{"formula": "(10-10) hcp copper surface", "case": "8.7-Å-thick slab", "xc": "r2SCAN", "work function φ [eV]": 4.6, "experiment": "Cu (phase not stated): work function = 4.65 eV (clean surface in vacuum)"}
{"formula": "(110) NbTiHfN3 surface", "sg": "#107", "case": "6.6-Å-thick slab", "xc": "RPBE", "work function φ [eV]": 2.2}
{"formula": "Zr (zirconium)", "case": "(0001)-oriented slab, around 13 angstroms thick, outermost zirconium swapped out for niobium", "xc": "BLYP", "work function φ [eV]": 3.9}
{"formula": "Li2CuO2 (lithium cuprate)", "sg": "#71", "case": "(010) face, 3.6-Å-thick slab", "xc": "LDA", "work function φ [eV]": 3.1}
{"formula": "TiSi (titanium monosilicide)", "case": "(100)-oriented slab, around 11 angstroms thick, outermost titanium swapped out for hafnium", "xc": "r2SCAN", "work function φ [eV]": 3.5}
{"formula": "(100) VZrSi2 surface", "sg": "#31", "case": "5.5-Å-thick slab", "xc": "PBE", "work function φ [eV]": 3.9}
{"formula": "C54 TiSi2", "sg": "Fddd", "case": "(010) surface, 8.1 Å film", "xc": "LDA", "work function φ [eV]": 4.7, "experiment": "TiSi2 (Fddd): work function = 3.95 eV"}
{"formula": "(110) PtCo2Fe3 surface", "sg": "#123", "case": "3.9-Å-thick slab", "xc": "r2SCAN", "work function φ [eV]": 4.8}